Simulation summary

| Formula | Symmetry | System | Method | Remark | Result |
|---|---|---|---|---|---|
| 4H-SiC | P63mc | Mg on Si's site next to P on C's site, 4H polytype, charge +1, spin 1, on the quasi-cubic site of C and the quasi-cubic site of Si, about Cs symmetry, nucleus: Si with 4 C at 1.85 to 1.88 Å, 1.85 Å from the atom with the most spin, mean of 2 alike, the higher in isotropic coupling's size of 2 such | hybrid DFT (HSE06) | - | ∫(ρ↑ − ρ↓) dV over the atom's Voronoi cell 0.001 electrons; Ns↑ − Ns↓ in the atom's PAW sphere -0.004 electrons; atomic p spin population ρp (PAW sphere) -0.006 electrons; d-orbital spin population in the atom's PAW sphere 0.010 electrons |
| fluorine-doped Zn2SnO4 (P4122) with F substituting on 1.56% of O sites (7.7×10²⁰ cm⁻³) | - | periodic array of neutral dopants, site beside 3 Zn and 1 Sn, at the undoped r2SCAN lattice, site symmetry 1 | DFT (r2SCAN) | not checked against measurements; another form is close in energy, and other methods may prefer it | mean nearest-neighbour distance of fluorine 2.228 Å; min. NN distance of F 2.135 Å; longest F nearest-neighbor bond length 2.370 Å; shift of F away from its nominal lattice site 0.13 Å; mean radius R1 of the replaced atom's first coordination shell in the dopant-free host 2.042 Å; average linear lattice expansion if the cell were free to relax 0.194 % |
| galena (PbS) | Fm-3m | interstitial Ag | HSE06 + a hydrogenic model with r2SCAN's band mass | a lower state may be missing; spin-orbit coupling matters here, and is left out; less sure for a partly filled d or f shell; this method missed its lab check | ε(1+/0) − Ev 0.80 eV; Ec − ε(1+/0) 0.00 eV |
| second intermediate formed during Si–N scission of the Si3N4 model cluster SiF3-NHSi(NH2)3 by OH⁻ in water | - | 3 further explicit waters, etchant at 1 mol/L, associative path; at this point: adduct | B3LYP-D4/C-PCM | - | silicon–nitrogen separation along the bond to the leaving group 2.002 Å; new Si–O bond length 1.622 Å; angle between the newly formed bond and the leaving-group bond 92 degrees |
| hydroxylated α-Al2O3(0001), with 15.3 bridging OH per nm² | - | band of the C-H stretch of CH2 bonded to two C (the lower in wavenumber of 2 such; one mode per cell) at the reacting site after the step Ru(chd)(CO)3 → Ru(chd)(CO)2* + CO (chd = 1,3-cyclohexadiene), 1.4 nm² cell | DFT (PBEsol) | not checked against measurements; the product may have lower forms | IR intensity per cell with the field normal to the surface 2.3 km/mol |
| clean Si0.25Ge0.75(001)-2×1 | - | band of the antisymmetric B-H stretch of BH2 bonded to Si (one mode per cell) at the reacting site after the step BH3(g) → BH2* + H* (at the two atoms of one dimer (bare Si and bare Si)), cell area 2.5 nm² | rev-vdW-DF2 | the product may have lower forms | mean length of the bonds involved in the stretch 1.202 Å |
| (2×1)-reconstructed Si0.5Ge0.5(100) with each dimer atom capped by a single Cl | - | Si atom (in H2ISi; bonded to 2 H and I, and to Cl of the surface) of reacted SiH2I2 (split into ClH2ISi (with Cl from the slab, with no bond to the surface) and I (on Ge)), adsorbate coverage of 0.82 per nm² | HSE06 ΔSCF on r2SCAN+rVV10 geometries | its lab check passed, but had no case like this; one random arrangement of the alloy; other products may be lower | Si 2p3/2 core-level binding energy (CLBE, from the surface's pre-adsorption vacuum level, aligned to one measured peak) 107.34 eV; Si 2p3/2 core-level shift with respect to the substrate line 1.91 eV |
| [Sn(C2H3O2)(OH)4(H2O)]⁻ anion in water | - | octahedral, singlet, ligand bound by 1 carboxyl O; ligand, in any protonation state: acetate | B3LYP-D4/C-PCM with no outer waters | - | internuclear distance between the most positively charged H and the O bonded to it 0.972 Å; zero-point energy 332.8 kJ mol⁻¹; coordination number of tin 6 |
| scandium- and chlorine-doped ZrO2 in the nonpolar Pbcn o-phase (3.12% of cation sites and 1.56% of anion sites, respectively) | - | no applied stress, one SQS realization with cell contents Zr31ScO63Cl | HSE06 on r2SCAN+rVV10 geometries | not checked against measurements | computed band gap (counting any defect levels) 5.82 eV |
| hexagonal MoP (molybdenum monophosphide) | No. 187 | iridium diffusing by the vacancy mechanism, substituting for Mo, as a complex with a vacant Mo site | RPBE on r2SCAN geometries | not checked against measurements; a structure wasn't relaxed in its final electronic state | vacancy–solute binding energy, positive for attraction 0.30 eV |
| AlN(0001) with 3/4 ML of F (1 ML = one per top-layer Al atom) | - | surface Al atom (bonded to 3 N, and to C of the adsorbate; 1.7 Å below the adsorbate-free surface's top heavy atom; Al-N 1.90 to 1.91 Å, Al-adsorbate C 2.08 Å) beside intact adsorbed GaMe3, adsorbate coverage of 1.00 per nm² | HSE06 ΔSCF on r2SCAN+rVV10 geometries | its lab check passed, but had no case like this; the slab has an unscreened polarization field; the slab's own field lowers the top's lines by roughly 0.55 eV against the substrate's; its calibration, in a metal, may not carry over; at best metastable, as a reacted form is lower; a bond of the surface opens | Al 2p3/2 core-level binding energy (CLBE, from the surface's pre-adsorption vacuum level, aligned to one measured peak) 79.92 eV |
| gaseous Rh(hfac)(C2H4) | - | name: (ethylene)(hexafluoroacetylacetonato)rhodium | G0W0@ωB97X-D3(BJ)//ωB97X-D3(BJ) | not checked against measurements | binding energy of occupied level 25, counted from the highest, with levels of like energy grouped 20.2 eV; binding energy of occupied level 26, counted from the highest, with levels of like energy grouped 20.5 eV; binding energy of occupied level 27, counted from the highest, with levels of like energy grouped 21.1 eV; binding energy of occupied level 28, counted from the highest, with levels of like energy grouped 22.1 eV; binding energy of occupied level 29, counted from the highest, with levels of like energy grouped 23.8 eV; binding energy of occupied level 30, counted from the highest, with levels of like energy grouped 24.6 eV |
| reaction Cu(acac)2* → Cu(acac)* + acac* on Al-terminated θ-CuAl2(001) precovered with 1.1 acac per nm² | - | 1.83 nm² cell, acac: acetylacetonate | RPBE//rev-vdW-DF2 | the saddle has no imaginary mode on a rigid slab; the clean surface's value is doubtful; it binds differently on the clean surface | transition-state destabilization relative to the clean surface, both energies referenced to the gas (positive = less stable) 0.06 eV |
| MoOCl4* dissociation to MoOCl3* + Cl* on Si/Mo(321) with 5.4 Si atoms/nm² | - | surface cell area 1.11 nm² | optB88-vdW//rev-vdW-DF2 | the same calculation in rev-vdW-DF2 missed its lab check on clean surfaces' barriers; further bonds break past the saddle | transition-state level on the energy profile, with the gas-phase reactant as zero -4.21 eV; transition-state destabilization relative to the clean surface, both energies referenced to the gas (positive = less stable) 2.51 eV |
| ZrSiO4 | I41/amd | Sb on Si's site | DFT (r2SCAN) | - | number of unpaired electrons in the +1 charge state 0.0; number of unpaired electrons in the 0 charge state 1; number of unpaired electrons in the -1 charge state 0.0; μ_Sb in the PAW sphere at defect charge state q = 0 0.25 Bohr magnetons |
| gas-phase reaction TaMe5 + NH3 → TaMe4(NH2) + CH4 | - | - | transition-state theory on ωB97M(2)//PBE0-D3(BJ) | not checked against measurements; the barrier from the reactants' complex may be much higher | lg(k′/s⁻¹) at 200 °C and 100 Pa coreactant partial pressure, pseudo-first-order -2.5; lg(k′/s⁻¹) at 300 °C and 100 Pa coreactant partial pressure, pseudo-first-order -1.7; lg(k′/s⁻¹) at 400 °C and 100 Pa coreactant partial pressure, pseudo-first-order -1.1 |